HSE06 hybrid DFT predicts that AgAlSiS$_4$ (space group I$\bar{4}$, #82) has a calculated energy gap of 4.03 eV.
r²SCAN shifted to the HSE06 gap predicts that RbYF4 (space group Cmcm) has a refractive index extrapolated to infinite wavelength of 1.40, an ε$_{inf}$ of 1.96, an index of refraction n for 589 nm light of 1.41, a Δn(λ → ∞) of 0.023, a birefringence Δn at 589 nm of 0.024 and a reciprocal dispersive power of 94.
HSE06 hybrid DFT predicts that K$_2$NaUTe$_4$ (space group P2/m, #10) has a calculated energy gap of 1.03 eV.
r2SCAN meta-GGA gives EuUO$_4$ (space group R$\bar{3}$m, #166) an abs(m$_{spin}$) on Eu (SOC) of 6.21 Bohr magnetons, an abs(m$_{spin}$) on U (SOC) of 0.57 Bohr magnetons and a net spin magnetisation including spin-orbit coupling of 6.92 μB per formula unit.
r2SCAN meta-GGA gives SrLaScO4 (space group Cmc21) a band gap pressure coefficient of 1.0 meV/GPa, a calculated slope of E$_g$ versus the natural logarithm of volume of -0.13 eV, a calculated direct-gap volume deformation potential a$_V$ of -0.13 eV and a bulk modulus of elasticity of 128 GPa.
r2SCAN meta-GGA predicts that Y$_3$Cu$_5$ (space group Cmcm, #63) has an average QTAIM atomic volume of Y of 16.6 Å³ and an average QTAIM atomic volume of Cu of 20.0 Å³.
r2SCAN meta-GGA gives AgAuAl (space group P$\bar{6}$m2, #187) a real part ε$_1$ of the complex permittivity for 633 nm light of -11 and an imaginary dielectric function ε$_2$(633 nm) of 29.
r²SCAN+rVV10 predicts that Rb2PbNpS4 (space group P2/m) has a largest on-site spin moment (sphere-integrated) of 2.96 Bohr magnetons.
r²SCAN+rVV10 predicts that C$_{12}$H$_{19}$CuN$_5$O$_2$S (space group P$\bar{1}$, #2) has an energy above the convex hull of 261 meV per atom, a crystal binding energy relative to isolated atoms of 4.44 eV atom⁻¹ and a crystal density of 1.67 g/cc.
r2SCAN meta-GGA predicts that Fe$_5$CoSi$_2$ (space group P$\bar{4}$m2, #115) has a shortest Co–Si bond length of 2.40 Å, a shortest Fe–Si bond length of 2.40 Å and a d$_{NN}$(Fe–Fe) of 2.43 Å.
r²SCAN+U gives Li$_2$NiMn$_2$TiO$_8$ (space group C2/m, #12) an energy separation to the next valence band of the same spin of 0.46 eV.
r2SCAN meta-GGA predicts that Mn$_2$Pd$_8$Ga (space group Immm, #71) has an electric field gradient V$_{zz}$ at Mn of -0.17 ×10²¹ V/m², an asymmetry parameter η of the Mn EFG tensor of 0.96, a magnitude of e²qQ/h at the Mn site of 1.40 MHz, a highest zero-field quadrupole resonance frequency of the Mn nuclei of 0.372 MHz, an electric field gradient V$_{zz}$ at Ga of 1.35 ×10²¹ V/m² and an asymmetry parameter η of the Ga EFG tensor of 0.46.
r2SCAN meta-GGA predicts that NaOsO$_2$F$_2$ (space group P2$_1$/c, #14) has an energy separation to the next valence band of the same spin of 0.18 eV.
r²SCAN+rVV10 gives Al$_2$Se$_5$ (space group C2/m, #12) an effective hole mass for density of states calculations of 0.96 m_e, an effective density of states in the valence band at 300 K of 2.4e+19 cm⁻³ and a splitting of the top two valence bands of 0.51 eV.
r2SCAN meta-GGA gives GdMgB$_5$O$_{10}$ (space group P2$_1$/c, #14) a largest on-site spin moment (sphere-integrated) of 6.87 Bohr magnetons and an energy of the lowest competing magnetic order relative to the lowest altermagnetic order of 0.0 meV per magnetic atom.
r2SCAN meta-GGA gives Cu3PO4 (space group I-42m) a Cu 3d contribution to N(E$_F$) in states per eV per Cu atom of 0.20, a P 3p contribution to N(E$_F$) in states per eV per P atom of 0.002 and an O 2p contribution to N(E$_F$) in states per eV per O atom of 0.031.
r2SCAN meta-GGA gives Y$_3$RuO$_7$ (space group C222$_1$, #20) an electron effective mass m* of 1.40 m_e.
r²SCAN+U shifted to the HSE06 gap gives BiCrTiO$_6$ (space group P4$_2$nm, #102) a calculated onset energy in excess of the band gap E$_g$ of 0.31 eV, a direct optical absorption onset E$_{onset}$ at 10 μm⁻¹ of 3.22 eV, a direct contribution to the absorption coefficient at 589 nm of 0.17 per μm and a photovoltaic efficiency limit of a 0.5 μm film from direct optical transitions of 15.3 %.
r2SCAN meta-GGA predicts that NbVW (space group P4/nmm) has a R at λ = 450 nm of 56 %, a R at λ = 550 nm of 60 %, a R at λ = 633 nm of 61 % and a R at λ = 650 nm of 61 %.
r2SCAN meta-GGA predicts that Sc$_2$Zr$_5$In (space group Amm2, #38) has an imaginary dielectric function ε$_2$ (interband only) at 0.5 eV of 78, an imaginary dielectric function ε$_2$ (interband only) at 0.75 eV of 61, an imaginary dielectric function ε$_2$ (interband only) at 1 eV of 51, an imaginary dielectric function ε$_2$ (interband only) at 1.25 eV of 40, an imaginary dielectric function ε$_2$ (interband only) at 1.5 eV of 30 and an imaginary dielectric function ε$_2$ (interband only) at 2 eV of 20.
r²SCAN+rVV10 gives Rb$_3$BiSe$_3$ (space group P2$_1$3, #198) a modulus of rigidity of 7.9 GPa, a Young's modulus of 19.9 GPa, a lateral contraction ratio ν of 0.27, a crystal density of 4.55 g/cc, a bulk modulus of elasticity of 14.4 GPa and an elastic anisotropy (universal index) of 0.15.
r²SCAN+rVV10 shifted to the HSE06 gap predicts that RbTlHgCl$_4$ (space group P2$_1$/m, #11) has a direct optical absorption onset E$_{onset}$ at 1 μm⁻¹ of 4.23 eV, a calculated onset energy in excess of the band gap E$_g$ of 0.26 eV, a direct optical absorption onset E$_{onset}$ at 10 μm⁻¹ of 4.42 eV, a direct contribution to the absorption coefficient at 589 nm of 0.00 per μm and a photovoltaic efficiency limit of a 0.5 μm film from direct optical transitions of 0.0 %.
r2SCAN meta-GGA gives Ba$_2$Au$_3$Ga$_4$Al (space group P$\bar{4}$m2, #115) an imaginary dielectric function ε$_2$ (interband only) at 0.5 eV of 72, an imaginary dielectric function ε$_2$ (interband only) at 0.75 eV of 36, an imaginary dielectric function ε$_2$ (interband only) at 1 eV of 25, an imaginary dielectric function ε$_2$ (interband only) at 1.25 eV of 20, an imaginary dielectric function ε$_2$ (interband only) at 1.5 eV of 21 and an imaginary dielectric function ε$_2$ (interband only) at 2 eV of 21.
r2SCAN meta-GGA gives CaY$_2$ScS$_4$ (space group P2/m, #10) a resistivity × MFP, worst axis of 16.2 ×10⁻¹⁶ Ω m².
r²SCAN+rVV10 predicts that CsLuFeS$_3$ (space group Cmcm, #63) has a hole mass along the a-axis of 0.64 m_e and a m$_h$* along c of 0.74 m_e.
r2SCAN meta-GGA predicts that orthorhombic Mo$_2$C has an abs. cross section per particle volume (small sphere in water, 400–700 nm) of 11 μm²/μm³ and an abs. cross section per particle volume (small sphere in water, 700–1350 nm) of 4.1 μm²/μm³.
r²SCAN+rVV10 predicts that Ba$_2$HOAt (space group C2/m, #12) has a shortest Ba–O bond length of 2.52 Å, a shortest Ba–H bond length of 2.57 Å and a shortest Ba–At bond length of 3.74 Å.
HSE06 hybrid DFT gives Li$_4$NiPtO$_6$ (space group C2, #5) a calculated energy gap of 2.20 eV.
r2SCAN meta-GGA predicts that Na2PdCl4 (space group P4/ncc) has an electric field gradient V$_{zz}$ at Na of -0.44 ×10²¹ V/m², an asymmetry parameter η of the Na EFG tensor of 0.77, a magnitude of e²qQ/h at the Na site of 1.10 MHz, a highest zero-field quadrupole resonance frequency of the Na nuclei of 0.602 MHz, an electric field gradient V$_{zz}$ at Cl of 17.1 ×10²¹ V/m² and an asymmetry parameter η of the Cl EFG tensor of 0.11.
r2SCAN meta-GGA predicts that CeCrPO (space group P4/nmm, #129) has a 5d orbital population per Ce atom (occupied states) of 1.6, a Ce 5d-band center vs. E$_F$ (occupied states) of -4.53 eV, a 4f orbital population per Ce atom (occupied states) of 1.1, a Ce 4f-band center vs. E$_F$ (occupied states) of -1.26 eV, a 3d orbital population per Cr atom (occupied states) of 5.0 and a Cr 3d-band center vs. E$_F$ (occupied states) of -2.18 eV.
r2SCAN meta-GGA gives Ni$_8$Sb (space group I4/mmm, #139) an elastic modulus c$_{11}$ of 337 GPa, an elastic modulus c$_{12}$ of 106 GPa, an elastic modulus c$_{13}$ of 158 GPa, an elastic modulus c$_{33}$ of 280 GPa, an elastic modulus c$_{44}$ of 110 GPa and an elastic modulus c$_{66}$ of 46.8 GPa.
r2SCAN meta-GGA predicts that Mg$_{16}$Al$_{13}$ (space group Cm, #8) has a DOS(E$_F$) of 0.34 per eV per atom.